tetragonal NdTeF [P4/nmm]; r2SCAN; cell volume per atom: 22.5 Å³ per atom
rhombohedral Zn3In2Se6 [R3]; r2SCAN; shear modulus: 22 GPa; Young's modulus of elasticity: 57 GPa
α-cristobalite SiO2 [P41212]; r²SCAN+rVV10; formation energy per atom: -3.04 eV/atom [experimental value: formation enthalpy -216.9 kcal/mol (α-cristobalite, 298 K)]
trigonal MgAl2Ge2 [P-3m1]; optB86b-vdW; cell volume per atom: 19.8 Å³ per atom
tetragonal CdSc2O2 [I4/mmm]; isotropic Eliashberg theory in r²SCAN; superconducting transition temperature from isotropic Eliashberg theory: 0.0 K
tetragonal ordered Sn0.5Ge0.25Si0.25 [I-42d]; G0W0 with spin-orbit coupling; calculated band gap E_g: 0.39 eV
orthorhombic Hf4ZrN6 [Cmcm], (130) face; r2SCAN; E_surf: 1.77 J/m²
Cu2Al3 [P-3m1]; phonons alone in r²SCAN, at 300 K; electron MFP at 300 K (r²SCAN, incl. SOC correction if any): 22.4 nm; phonon-limited electrical resistivity at 300 K: 6.58 uOhm cm